| Compound | Space group | Case | Functional | Remark | Result |
|---|---|---|---|---|---|
| a Ge dangling bond (backed by three O) near the interface of nitrided GeO2 on Ge(001) | - | 5.1 Å into the amorphous GeO2 from interface 1, total charge 0, reaction: Ge• + HF → Ge-F + H | r2SCAN+rVV10 + transition-state theory with a kT/h prefactor | one path at one site in one model; the released atom ends up bonded, not free; not checked against measurements | order of magnitude, log10(k/s⁻¹), of the forward rate with zero-point vibrational energy correction at 125 °C -5.1; order of magnitude, log10(k/s⁻¹), of the forward rate with zero-point vibrational energy correction at 400 °C 2.5; decadic logarithm of the ZPVE-corrected rate constant of the reverse reaction in s⁻¹ at 125 °C -7.3; decadic logarithm of the ZPVE-corrected rate constant of the reverse reaction in s⁻¹ at 400 °C 1.2 |
| cubic Sc2O3 | Ia-3 | interstitial K | r2SCAN | a lower state may be missing | number of singly occupied orbitals in the +1 charge state 0.0; number of singly occupied orbitals in the 0 charge state 1; on-site magnetic moment of K in the 0 charge state, integrated over the PAW sphere 0.01 μ_B |
| Ca/Ge co-substituted wurtzite GaN with cation-site fractions of 4.17% Ca and 4.17% Ge | - | stress-free, one quasi-random Ga44Ca2Ge2N48 cell, single domain | HSE06 | the same calculation in r2SCAN+rVV10 missed its lab check | piezoelectric strain constant d33 3.0 pm/V; piezoelectric strain constant d31 -1.5 pm/V; piezoelectric strain constant d15 -3.3 pm/V; effective piezoelectric coefficient d33,f of a clamped film along c 2.15 pm/V |
| tetragonal rutile SnO2 | - | pair made of substitutional N on the O site and substitutional Zn on the Sn site, charge +3, C1 symmetry, local vibrational mode: the highest of 3 | r2SCAN | its lab check passed, but had no case like this | harmonic ¹⁴N → ¹⁵N isotope shift for the defect N atom -21.7 cm^-1 |
| TiSi | Pnma, #62 | substitutional Ru on the Ti site | r2SCAN | - | QTAIM atomic charge q(Ru) -0.58 e; magnetic moment on the Ru atom 0 μ_B; Ω_rel -3.4 Å³; d_min(Ru-Si) 2.50 Å; d_min(Ru-Ti) 3.23 Å |
| Mo3Al | Pm-3n | Re on Al's site | PBEsol on r2SCAN geometries | not checked against measurements | Re impurity formation energy, referenced to bulk Re and bulk Al 1.58 eV |
| MoCl5 on free-standing monolayer MoS2 with 1/16 of the top-layer S atoms removed | - | coverage 0.72 per nm², intact | r2SCAN+rVV10 | the gap nearly closes, so it's sensitive to the cell and method; at best metastable, as a reacted form is lower in r2SCAN+rVV10 | minimum non-bonding separation of adsorbate Mo from surface S 4.04 Å; largest change in Mo-Cl bond length on adsorption 0.018 Å |
| AlH(CH3) on the Al-precovered (15.8 atoms nm⁻²), Al/Rh-terminated RhAl(110) surface | - | 1.01 nm² cell | r2SCAN+rVV10//rev-vdW-DF2 | the same calculation in rev-vdW-DF2 missed its lab check on clean surfaces; the surface itself rearranges; an adsorbed state may be short-lived | formation energy from bulk Al and gaseous CH4 0.25 eV |